First-principles data

crystal & space group & case & theory & remark & result \\
\hline
RuPb2 & #140 & - & HISS & - & calculated band gap E_g 0.0 eV \\
(101) HfTa2Al2 surface & #127 & film thickness 10.8 Å & BLYP & doubtful: it includes the strain energy of another functional's geometry & γ_surf 1.8 J/m² \\
V5Se4 & #87 & point defect Au_V (12-fold site), 1-in-15 replacement & DFT-PBEsol & - & density of states N(E) averaged over approximately E_F ± 0.4 eV 0.786 states/eV per atom \\
(010) Ca2Pd2Ga surface & #15 & film thickness 8.5 Å & DFT-r2SCAN & - & density of states N(E) averaged over approximately E_F ± 0.2 eV 0.505 states/eV per atom \\